GGA-PBE predicts that K6 Te5 [P31m] has a crystal density of 2.84 g/cc, a decomposition energy ΔEd (compound minus competing phases) of 33 meV/atom and a cohesive energy of 2.44 eV per atom.

r²SCAN predicts that Ti4Ni2As3 [Amm2] has a crystal density of 6.85 g/cc, a decomposition energy ΔEd (compound minus competing phases) of 22 meV/atom, a cohesive energy of 4.93 eV per atom and an electronic DOS g(EF) of 0.57 per eV per atom.

r²SCAN gives LaPdZn [P-62m] a crystal density of 7.89 g/cc, a decomposition energy ΔEd (compound minus competing phases) of 12 meV/atom, a cohesive energy of 3.88 eV per atom and an electronic DOS g(EF) of 0.67 per eV per atom.

r2SCAN+U gives MnCrO2(OH)2 [P21/c] a crystal density of 4.49 g/cc.